| Crystal | Space group | System | Theory | Remark | Result |
|---|---|---|---|---|---|
| beta-Ga2O3 | C2/m | S on O's site, threefold (two octahedral Ga neighbors) O site, charge +2, S relaxed off the site, no free-carrier scattering, 1e20 defects/cm³, averaged over directions | PBEsol (partly with r2SCAN force constants) + T-matrix and Boltzmann transport | the same calculation in r2SCAN missed its lab check on dopants that give free carriers | lattice thermal conductivity at 300 K (with only the defect's mass change) 16.8 W/(m K) |
| Hf | P63/mmc | interstitial N at the I2 stacking fault on (0001) | PBEsol on r2SCAN geometries | not checked against measurements | segregation energy (on the lowest site in the fault, negative if bound) -0.036 eV |
| Ti2AlC | P63/mmc | F migration by the interstitial mechanism, in the fastest direction, within the (001) plane, under 1 bar of F2, as if the solution stayed dilute and no compound formed | r2SCAN+rVV10 + harmonic transition-state theory on rescaled r2SCAN geometries and vibrations | not checked against measurements; one saddle of the network is mostly a move of host atoms, with an assumed prefactor; beyond the dilute limit, so only a formal value | log10 of the permeability in atoms/(m s) (100 °C) 49.4; log10 of the permeability in atoms/(m s) (400 °C) 35.5; log10 of the permeability in atoms/(m s) (800 °C) 29.2 |
| SiH$_3$CH$_3$* → CH$_3$* + SiH$_3$* on Br-precovered, Si-terminated Mo$_3$Si(110) (7.4 Br/nm²) | - | slab area 1.35 × 10⁻¹⁴ cm² per cell | RPBE//rev-vdW-DF2 | the reactant is unbound in this method, so this means little; the top lies below the separated reactants or products | activation barrier from the adsorbed reactant 2.33 eV |
| amorphous oxide with a metal composition of In:Ga:Zn = 1:2:1 | - | O atom (bonded to 1 In and 2 Ga; to 1 In, 2 Ga and 1 Zn without the defect; 2.00 Å from the defect) at an O vacancy (charge +2; the missing O was bonded to 1 In and 2 Ga; nearest metals Ga at 2.1 Å, Ga at 2.3 Å, In at 3.2 Å, In at 3.4 Å and Ga at 3.5 Å) | LAK on r2SCAN geometries | such values missed their lab check; a learned potential made the glass; the structure isn't a minimum in HSE06; includes a lasting rearrangement of the glass | quadrupole coupling C_Q of ¹⁷O -3.64 MHz |
| α-quartz SiO$_2$ | - | F–S complex ($\mathrm{F_{O}}$–$\mathrm{S_{O}}$), charge 0, spin 1/2, about C1 symmetry, nucleus: O with 2 Si at 1.62 to 1.64 Å, 1.64 Å from the atom with the most spin | DD-PBE0 on HSE06 geometries | this charge is never the stable one | isotropic ¹⁷O hyperfine coupling a -36.7 MHz; axial ¹⁷O hyperfine coupling b (A∥ = a + 2b) -10.6 MHz; quadrupole coupling eQVzz/h of ¹⁷O -4.80 MHz; net spin on the atom (in its Voronoi cell) 0.062 electrons |
| Sb-doped α-Ga$_2$O$_3$ (R-3c) with 3.12% of the Ga sites substituted (1.3×10²¹ cm⁻³) | - | neutral dopants on a regular lattice, r2SCAN cell of the dopant-free crystal, SOC off | DFT (r2SCAN) | not checked against measurements | computed mean energy of the impurity band in the gap (above the valence band edge) 2.62 eV; computed bottom of the impurity band in the gap (above the valence band edge) 2.35 eV; computed top of the impurity band in the gap (above the valence band edge) 2.68 eV; filling of the impurity band in the gap 100 %; share on Sb of the impurity band in the gap 34 %; share on Sb's neighbors of the impurity band in the gap 52 % |
| uncovered Ti(0001) surface | - | reaction CoCp(CO)2 → Co(C5H5)(CO)* + CO* (dissociative adsorption), slab model with a 1.19 nm² lateral cell | rev-vdW-DF2//r2SCAN+rVV10 | not checked against measurements; its electronic state is in doubt; may bind too weakly, as it quenches the slab's magnetism in r2SCAN+rVV10; r2SCAN+rVV10's magnetism here may be an artefact | adsorption energy before reaction (negative if bound) -7.55 eV |